In the lab, CaO (Fm-3m) shows a band gap of 6.9 eV (direct, optical). HSE06 predicts that CaO has a computed energy gap of 5.32 eV.

rev-vdW-DF2 predicts that ordered W₀.₂₅Mo₀.₇₅Te₂ in Imm2 (+4.5% shear strain between [001] and [010]) has a directionally averaged hole effective mass (harmonic mean) of 1.511 mₑ, a strain energy of 3.193 meV atom⁻¹ and a shear stress τ of 0.832 GPa.